{"compound": "Mg6GaBi3", "space_group": "Pbam", "method": "r2SCAN+rVV10", "Mg–Ga nearest-neighbor distance [Å]": 2.72, "Mg–Bi nearest-neighbor distance [Å]": 2.92}
{"compound": "NbPtSi", "space_group": "P6̄2m", "method": "r2SCAN", "Pt–Si nearest-neighbor distance [Å]": 2.39, "Nb–Si nearest-neighbor distance [Å]": 2.61}
{"compound": "SrRh₂P₂", "space_group": "P3₂21", "method": "r2SCAN", "Rh–P nearest-neighbor distance [Å]": 2.28, "Sr–P nearest-neighbor distance [Å]": 3.07}
{"compound": "Y₈As₃Se₅", "space_group": "R3̄m", "method": "r2SCAN", "Y–As nearest-neighbor distance [Å]": 2.84, "Y–Se nearest-neighbor distance [Å]": 2.90}
{"compound": "AuGeP₂", "space_group": "I4̄2d", "method": "r2SCAN", "Ge–P nearest-neighbor distance [Å]": 2.36, "Au–P nearest-neighbor distance [Å]": 2.41}
{"compound": "ordered BaIn₂.₅Ga₁.₅", "space_group": "P4̄m2", "method": "r2SCAN", "In–Ga nearest-neighbor distance [Å]": 2.71, "shortest Ga–Ga bond length [Å]": 2.78, "shortest In–In bond length [Å]": 2.97, "Ba–In nearest-neighbor distance [Å]": 3.64}
{"compound": "Li₂AuSn", "space_group": "F4̄3m", "method": "r2SCAN", "Li–Au nearest-neighbor distance [Å]": 2.81, "shortest Li–Li bond length [Å]": 2.81, "Li–Sn nearest-neighbor distance [Å]": 2.81}
{"compound": "Ti₂Pd₉Te", "space_group": "P4/mmm", "method": "r2SCAN", "Ti–Pd nearest-neighbor distance [Å]": 2.69, "shortest Pd–Pd bond length [Å]": 2.73, "Pd–Te nearest-neighbor distance [Å]": 2.78}
{"compound": "LiAgNpO₅", "space_group": "C2/c", "method": "r2SCAN", "Np–O nearest-neighbor distance [Å]": 1.85, "Li–O nearest-neighbor distance [Å]": 1.92, "Ag–O nearest-neighbor distance [Å]": 2.07}
{"compound": "MoMn₃B₄", "space_group": "Pm", "method": "r2SCAN", "shortest B–B bond length [Å]": 1.80, "Mn–B nearest-neighbor distance [Å]": 2.17, "Mo–B nearest-neighbor distance [Å]": 2.27}
{"compound": "YCo2AlC", "space_group": "Cmcm", "method": "r2SCAN", "Co–C nearest-neighbor distance [Å]": 1.73, "Co–Al nearest-neighbor distance [Å]": 2.40, "Y–C nearest-neighbor distance [Å]": 2.61}
{"compound": "K₂PCl₅", "space_group": "I4mm", "method": "r2SCAN+rVV10", "P–Cl nearest-neighbor distance [Å]": 2.06, "K–Cl nearest-neighbor distance [Å]": 3.29}
{"compound": "C₃₀H₂₀Cu₄N₂O₁₆", "space_group": "P1̄", "method": "r2SCAN+rVV10", "H–O nearest-neighbor distance [Å]": 0.98, "H–C nearest-neighbor distance [Å]": 1.08, "C–O nearest-neighbor distance [Å]": 1.25, "N–C nearest-neighbor distance [Å]": 1.34, "shortest C–C bond length [Å]": 1.38, "Cu–O nearest-neighbor distance [Å]": 1.94}
{"compound": "Ni₃Pd₄", "space_group": "C2/m", "method": "r2SCAN", "Ni–Pd nearest-neighbor distance [Å]": 2.59}
{"compound": "damaraite (Pb₃O₂(OH)Cl)", "method": "r2SCAN+rVV10", "O–H nearest-neighbor distance [Å]": 0.97, "Pb–O nearest-neighbor distance [Å]": 2.19, "H–Cl nearest-neighbor distance [Å]": 2.21}
{"compound": "Ti₅Sb₃P", "space_group": "P6₃/mcm", "method": "r2SCAN", "Ti–P nearest-neighbor distance [Å]": 2.47, "shortest Ti–Ti bond length [Å]": 2.79, "Ti–Sb nearest-neighbor distance [Å]": 2.83}
{"compound": "CsCe₂NiS₅", "space_group": "Immm", "method": "r2SCAN", "Ni–S nearest-neighbor distance [Å]": 2.27, "Ce–S nearest-neighbor distance [Å]": 2.72, "Cs–S nearest-neighbor distance [Å]": 3.58}
{"compound": "IrAuIn₄", "space_group": "P4/mmm", "method": "r2SCAN", "Ir–In nearest-neighbor distance [Å]": 2.75, "Au–In nearest-neighbor distance [Å]": 2.84}
{"compound": "MnNbRhSe₄", "space_group": "Cm", "method": "r2SCAN", "Rh–Se nearest-neighbor distance [Å]": 2.45, "Nb–Se nearest-neighbor distance [Å]": 2.50, "Mn–Se nearest-neighbor distance [Å]": 2.66}
{"compound": "Sr5YZn6", "space_group": "Cmmm", "method": "r2SCAN", "Y–Zn nearest-neighbor distance [Å]": 3.11, "Sr–Zn nearest-neighbor distance [Å]": 3.21}
{"compound": "Bi₂CuIrO₈", "space_group": "Cmmm", "method": "r2SCAN", "Cu–O nearest-neighbor distance [Å]": 1.91, "Ir–O nearest-neighbor distance [Å]": 1.91, "Bi–O nearest-neighbor distance [Å]": 2.14}
{"compound": "RbBaVSe₄", "space_group": "P2₁/m", "method": "r2SCAN+rVV10", "V–Se nearest-neighbor distance [Å]": 2.26, "Ba–Se nearest-neighbor distance [Å]": 3.26, "Rb–Se nearest-neighbor distance [Å]": 3.52}
{"compound": "Co₂Pt", "space_group": "I4₁/amd", "method": "r2SCAN", "shortest Co–Co bond length [Å]": 2.51, "Co–Pt nearest-neighbor distance [Å]": 2.56}
{"compound": "NbCoGa", "space_group": "R3m", "method": "r2SCAN", "Nb–Co nearest-neighbor distance [Å]": 2.40, "Co–Ga nearest-neighbor distance [Å]": 2.42}